formula & space group & functional & states at the Fermi level [per eV per atom] \\
\hline
MoB2 & P63/mmc & DFT (r2SCAN) & 0.24 \\
Y4Fe2Ga5 & P2/m & DFT (r2SCAN) & 0.57 \\
Mg2HfPd2 & Cmmm & DFT (r2SCAN) & 0.47 \\
La4Mg3Ga & P4/mmm & DFT (r2SCAN) & 1.00 \\
Nb3CuAl3Si2 & P-62m & DFT (r2SCAN) & 0.51 \\
BaYPt & P4/nmm & DFT (r2SCAN) & 1.15 \\
VCr2Pd8 & C2/m & DFT (r2SCAN) & 0.85 \\
Y4ScTe5 & I4/m & r2SCAN+rVV10 & 0.61 \\
Au3Sn2Bi & P21/m & DFT (r2SCAN) & 0.43 \\
CaCoGa & P4/nmm & DFT (r2SCAN) & 0.47 \\
Mg2Pd3Sn & Cmmm & DFT (r2SCAN) & 0.34 \\
LaMnSi2 & Pnma & DFT (r2SCAN) & 0.43 \\
PrPd2As2 & I4/mmm & DFT (r2SCAN) & 0.28 \\
La2YC6 & C2/m & DFT (r2SCAN) & 0.30 \\
V5Mo6Mn & Immm & DFT (r2SCAN) & 0.55 \\
bcc elemental lithium & - & DFT (r2SCAN) & 0.43 \\